Simulation summary

DFT-LDA gives a sheet of ZnSnS2 an average two-dimensional elastic modulus E_2D of 61.80 N/m.

DFT (PBEsol) gives a sheet of NbS2Cl2 an average two-dimensional elastic modulus E_2D of 54.62 N/m.

DFT (r2SCAN) predicts that a free-standing 2D crystal of Zr₂S₃Se has an average two-dimensional elastic modulus E_2D of 74.96 N/m.

PET-OMAD-S (machine-learned potential) predicts that a free-standing 2D crystal of titanium(IV) selenide (TiSe₂) has an average two-dimensional elastic modulus E_2D of 53.58 N/m.

GFN1-xTB (tight binding) predicts that a free-standing 2D crystal of tungsten(IV) sulfide (WS₂) has an average two-dimensional elastic modulus E_2D of 112.7 N/m.

DFT-LDA gives a sheet of AlBAs2 an average two-dimensional elastic modulus E_2D of 75.69 N/m.

DFT-LDA gives a free-standing 2D crystal of InGaTe₃ an average two-dimensional elastic modulus E_2D of 54.25 N/m.

PET-OMat-S (machine-learned potential) predicts that a free-standing 2D crystal of AgGaSSe has an average two-dimensional elastic modulus E_2D of 24.32 N/m.

DFT (PBEsol) predicts that a free-standing 2D crystal of ScSbSeTe₂ has an average two-dimensional elastic modulus E_2D of 60.27 N/m.

RPBE gives a free-standing 2D crystal of boron monophosphide (BP) an average two-dimensional elastic modulus E_2D of 131.1 N/m.

DFT (PBE) predicts that a free-standing 2D crystal of bismuth sulphide (Bi₂S₃) has an average two-dimensional elastic modulus E_2D of 66.87 N/m.

DFT (PBE) gives a sheet of SnSSe an average two-dimensional elastic modulus E_2D of 59.60 N/m.

SevenNet-0 (machine-learned potential) predicts that a free-standing 2D crystal of germanium(II) selenide (GeSe) has an average two-dimensional elastic modulus E_2D of 53.21 N/m.

DFT (PBEsol) gives a sheet of Zn2PI an average two-dimensional elastic modulus E_2D of 60.99 N/m.

SCAN gives a free-standing 2D crystal of moly disulfide (MoS₂) an average two-dimensional elastic modulus E_2D of 143.1 N/m.

DFT (PBE) gives a sheet of In2Te3 an average two-dimensional elastic modulus E_2D of 52.26 N/m.

DFT (PBE) gives a free-standing 2D crystal of AsNbSe₄ an average two-dimensional elastic modulus E_2D of 43.17 N/m.

DFT-LDA predicts that a sheet of ZrSe2 has an average two-dimensional elastic modulus E_2D of 70.69 N/m.

PET-OMat-S (machine-learned potential) gives a free-standing 2D crystal of hafnium(IV) telluride (HfTe₂) an average two-dimensional elastic modulus E_2D of 39.16 N/m.

DFT (PBE) predicts that a sheet of BiCl3 has an average two-dimensional elastic modulus E_2D of 7.38 N/m.

DFT-LDA predicts that a free-standing 2D crystal of Ge₂Sb₂S₅ has an average two-dimensional elastic modulus E_2D of 151.3 N/m.

SevenNet-l3i5 (machine-learned potential) predicts that a free-standing 2D crystal of Sr₅SnO₆ has an average two-dimensional elastic modulus E_2D of 25.11 N/m.

DFT (PBE) predicts that a sheet of Cs2O has an average two-dimensional elastic modulus E_2D of 12.18 N/m.

DFT (PBEsol) gives a free-standing 2D crystal of Ga₂SeS an average two-dimensional elastic modulus E_2D of 75.99 N/m.